First-principles data

| formula | space group | functional | unscreened free-carrier plasma energy ħω_p [eV] | smallest eigenvalue of the unscreened plasma frequency tensor [eV] | first (lowest) plasmon energy [eV] | quasi-static Q_LSPR (−ε_1/ε_2) at 633 nm | solar absorptance α_s (opaque) [%] | luminous transmittance of a 10 nm thick film [%] |
|---|---|---|---|---|---|---|---|---|
| orthorhombic AuYSi | Immm | r2SCAN | 3.22 | 3.02 | 14.09 | 0.23 | 48 | 32 |